First-principles data

Task: estimate the r²SCAN on HSE06 geometries result for a missing Hf atom (VHf) in monoclinic hafnium dioxide (P21/c) (charge -1, spin 1/2, about C1 symmetry, nucleus: O with 1 O at 1.32 Å and 1 Hf at 2.73 Å, part of the defect and with the most spin) (remark: the state is in doubt).
Answer: ¹⁷O CQ 17.7 MHz and net unpaired spin inside the atomic Voronoi polyhedron 0.619 electrons

Q: What does scalar-relativistic PBE0 give for an isolated pair of neutral C and Zr atoms (lowest electronic state found, classical scattering by the repulsive part of the potential, by centre-of-mass energy) (remark: not checked against measurements)?
A: The transport cross section at 100 eV is 2.45 Å², the transport cross section at 300 eV is 1.45 Å², the transport cross section at 1000 eV is 0.668 Å² and the transport cross section at 3000 eV is 0.289 Å².

Q: What does PBEsol give for pseudomorphic W on Pt(111) (remark: the same calculation in r2SCAN+rVV10 missed its lab check on wetting)?
A: The formation energy per atom of monolayer 1 relative to the unstrained bulk metal (negative = wetting) is 0.40 eV, the per-atom energy of added monolayer 2 with the unstrained bulk metal as zero is 0.30 eV, the per-atom energy of added monolayer 3 with the unstrained bulk metal as zero is 0.38 eV, the first-monolayer wetting energy per unit area relative to the bulk metal (negative = wetting) is 0.96 J m-2, the binding energy per atom of the first monolayer relative to free atoms (positive = bound) is 8.74 eV and the energy per atom to bury the first monolayer beneath the top substrate layer is -1.12 eV.

Task: estimate the LC-ωPBE-D3(BJ)/SMD//B3LYP-D4 result for the aqueous cleavage of the Si-N bond of Si(NH2)2(OH)-NHSiH3 (a cluster model of silicon nitride) by water (helped by ethylenediamine) (3 further explicit waters, etchant at 1 mol/L, associative path) (remark: this method missed its lab check).
Answer: relative Gibbs energy of intermediate 3 (adduct, 25 °C, separated reactants = 0) 10.4 kJ mol⁻¹, Gibbs free energy of the fourth transition state (Si-N bond cleavage) relative to the separated reactants at 25 °C 27.9 kJ mol⁻¹ and relative Gibbs energy of the post-reaction complex (25 °C, separated reactants as zero) -13.3 kJ mol⁻¹

Q: What does r2SCAN give for an In atom (bonded to 6 O; 3.35 Å from the defect) at interstitial H (charge -1; as H on metal; nearest metals In at 1.8 Å, Ga at 2.1 Å, In at 2.3 Å, Ga at 3.3 Å and In at 3.4 Å) in non-crystalline In-Ga oxide of metal composition In:Ga = 1:1 (remark: such values missed their lab check, which had only other elements; a learned potential made the glass; usually not the lowest form at this charge)?
A: The ¹¹⁵In C_Q is -271 MHz and the ηQ is 0.71.

Q: What does r²SCAN+rVV10 give for the Rh_2 cluster on α-cristobalite SiO2(101) (2.4 OSiMe3/nm², 2.4 OH/nm²) (unreacted with the surface) (remark: this method missed its lab check; may include a change of the surface itself; an atom lies within the surface; rests on an intact structure that is metastable against reacting with the surface; the flat form isn't level)?
A: The energy of the heaped or upright form less the flat-lying form is 0.70 eV.

Task: estimate the ωB97X-D3(BJ) result for the gas-phase ligand-exchange reaction SiCl(CH3)3 + Al(CH3)3 → Si(CH3)4 + Al(CH3)2Cl.
Answer: Si–C internuclear separation for the new bond in the first-listed product 1.88 Å, MBO of the newly formed Si–C bond in product 1 1.12, Hirshfeld atomic charge of silicon in product 1 0.39 e, d(Al–Cl) of the new bond in the second product 2.11 Å, Al-Cl Mayer BO (bond formed, product 2) 1.14 and Hirshfeld charge of the aluminum atom in the second product 0.58 e

Q: What does PBE0-D3(BJ)/SMD//B3LYP-D4 give for the aqueous cleavage of the Si-N bond of Si(SiH3)(NH2)2-NHSiH3 (a cluster model of silicon-rich nitride) by F⁻ (3 additional explicit water molecules, 1 M etchant, associative mechanism) (remark: this method missed its lab check; the vibrations don't confirm a saddle)?
A: The G_rel of the 3rd TS (Si-N bond-breaking step, T = 25 °C, zero at isolated reactants) is 79.3 kJ mol⁻¹.

Task: estimate the rev-vdW-DF2 result for gaseous BiI3 (from the crystal with space group R-3, 2 formula units per primitive cell).
Answer: total dipole moment μ_tot 2.45 D and lowest vibrational frequency in the harmonic approximation 44 1/cm

Task: estimate the r²SCAN+rVV10 result for Zr-substituted perovskite SrTiO3 (1 Zr on Ti sites per 4 formula units) (epitaxial (001) film, +3% in-plane biaxial strain, P1 symmetry, axes apc ≤ bpc) (remark: this method missed its lab check; for one orientation of the dopants; the cell is polar, so this may be a frozen ferroelectric's response; its symmetry isn't settled; r2SCAN+rVV10 missed a lab check of how strain shifts anatase's soft mode; omits the quantum motion that keeps real SrTiO3 non-polar).
Answer: frequency of the a-polarised soft phonon 67 1/cm, polar soft-mode frequency ωSM along b 67 1/cm, ω_soft (E ∥ c) 18 1/cm, soft-mode fraction of the ionic dielectric constant along a 0.17, soft-mode fraction of the ionic dielectric constant along b 0.23 and soft-mode fraction of the ionic dielectric constant along c 0.61

Task: estimate the scalar-relativistic r²SCAN result for an isolated pair of neutral Sr and Lu atoms (lowest electronic state found, head-on collision, by centre-of-mass energy) (remark: not checked against measurements).
Answer: closest-approach distance at 1 eV 2.434 Å, closest-approach distance at 3 eV 2.156 Å, closest-approach distance at 10 eV 1.799 Å, closest-approach distance at 30 eV 1.496 Å, closest-approach distance at 100 eV 1.185 Å and closest-approach distance at 300 eV 0.931 Å

Q: What does scalar-relativistic r²SCAN give for an isolated pair of neutral Na and Rh atoms (lowest electronic state found, positive if the Rh end is positive)?
A: The dipole moment at a separation of 1.1 Å is -2.96 D, the dipole moment at a separation of 1.2 Å is -2.81 D, the dipole moment at a separation of 1.3 Å is -2.77 D, the dipole moment at a separation of 1.4 Å is -2.83 D, the dipole moment at a separation of 1.5 Å is -2.98 D and the dipole moment at a separation of 1.6 Å is -2.94 D.

Q: What does RPBE//rev-vdW-DF2 give for CH2NH* dissociation to CH2N* + H* on the IrAl(110) surface exposing both Al and Ir?
A: The transition-state energy relative to the adsorbed reactant is 1.14 eV and the apparent activation barrier, referenced to the gas-phase reactant is 0.31 eV.

Q: What does ωB97M-V//ωB97X-D3(BJ) give for the gas-phase dissociation CoH(chd)⁺ (rearranged) → CoH⁺ + chd (chd: 1,3-cyclohexadiene) (remark: not checked against measurements; spin-contaminated)?
A: The energy change on dissociation at 0 K is 2.88 eV.

Task: estimate the ωB97M-V//ωB97X-D3(BJ) result for the gas-phase ligand-exchange reaction IrCl(CO)3 + Al(CH3)3 → Ir(CH3)(CO)3 + Al(CH3)2Cl (remark: not checked against measurements).
Answer: enthalpy change of the reaction at 298 K -52.7 kJ mol⁻¹, ΔG of reaction at 100 °C and 1 bar -58.3 kJ mol⁻¹, ΔG of reaction at 200 °C and 1 bar -59.8 kJ mol⁻¹, ΔG of reaction at 300 °C and 1 bar -61.3 kJ mol⁻¹ and ΔG of reaction at 400 °C and 1 bar -62.7 kJ mol⁻¹

Q: What does r²SCAN+rVV10 give for a freestanding (010)-oriented monoclinic ZrO2 (P21/c) thin film with a thickness of 6 cation layers (both in-plane lattice parameters strained by +1.5%, bare faces) (remark: not checked against measurements)?
A: The ECoN in cation layer 1 from the surface (mean of both sides) is 5.2, the ECoN in cation layer 2 from the surface (mean of both sides) is 6.4 and the ECoN in cation layer 3 from the surface (mean of both sides) is 6.5.